Calculated properties

Compound  Symmetry  Method  Remark  Excess of the least direct gap over the band gap by DD-r2SCANH [eV]
B2BaHfO6  R-3c  DD-r2SCANH with spin-orbit coupling  -  0.00
aluminum vanadium oxide Al3VO7  R3m  DD-r2SCANH  -  0.04
low-temperature trilead tetraoxide  -  DD-r2SCANH with spin-orbit coupling  -  0.00
lithium protactinium uranium oxide LiPaUO6  C2/c  DD-r2SCANH with spin-orbit coupling  -  0.04
scandium orthoarsenate (ScAsO4)  I41md  DD-r2SCANH with spin-orbit coupling  -  0.00
B2Be3O11Sc2Sr2  I-4m2  DD-r2SCANH with spin-orbit coupling  -  0.11
barium magnesium zirconium telluride BaMgZrTe4  I-4  DD-r2SCANH with spin-orbit coupling  -  0.03
zircon scandium orthovanadate  -  DD-r2SCANH  -  0.00
zinc aluminum selenide (ZnAl2Se4)  P-42c  DD-r2SCANH with spin-orbit coupling  -  0.31
potassium terbium copper fluoride K5TbCu8F32  P422  DD-r2SCANH  4f levels left out  0.00
barium disulfide (BaS2)  I4/mcm  DD-r2SCANH with spin-orbit coupling  -  0.34
calcite-type aluminium orthoborate  -  DD-r2SCANH  -  0.11
aluminium nitride (AlN)  Pm-3n  DD-r2SCANH  -  0.00
silver metagermanate (Ag2GeO3)  Cmc21  DD-r2SCANH with spin-orbit coupling  -  0.38
F2Na2OZn  Cmc21  DD-r2SCANH with spin-orbit coupling  -  0.02
aluminium trifluoride (AlF3)  I4132  DD-r2SCANH  -  0.05
gold vanadium oxide Au3VO4  P-3m1  DD-r2SCANH with spin-orbit coupling  -  0.61
Ga2O7Si2  C2/m  DD-r2SCANH with spin-orbit coupling  -  0.00
Ag6O(SeO3)2  R-3m  DD-r2SCANH with spin-orbit coupling  -  0.03
tellurium(VI) oxide (TeO3)  C2/c  DD-r2SCANH with spin-orbit coupling  -  0.22
TiGeNOF9  P213  DD-r2SCANH with spin-orbit coupling  -  0.00
BFMg2N2  R-3m  DD-r2SCANH  -  0.00
anhydrous calcium sulfate (CaSO4)  P3121  DD-r2SCANH  -  0.31
trigermanium tetranitride (Ge3N4)  P-43m  DD-r2SCANH with spin-orbit coupling  -  0.00
barium zirconium selenide (BaZrSe3)  Pnma  DD-r2SCANH with spin-orbit coupling  -  0.00
BiGaO3  Pcca  DD-r2SCANH with spin-orbit coupling  -  0.05
calcium tin sulfide Ca2SnS4  I-4  DD-r2SCANH with spin-orbit coupling  -  0.08
Mg2NbN3  C2/m  DD-r2SCANH with spin-orbit coupling  -  0.41
yttrium(III) phosphate (YPO4)  Pnma  DD-r2SCANH with spin-orbit coupling  -  0.06
LiO6SbW  Pbcn  DD-r2SCANH with spin-orbit coupling  -  0.00
Tl2Ge2S5  C2/c  DD-r2SCANH with spin-orbit coupling  -  0.10
CdF4Na4O  I4/mmm  DD-r2SCANH with spin-orbit coupling  -  2.10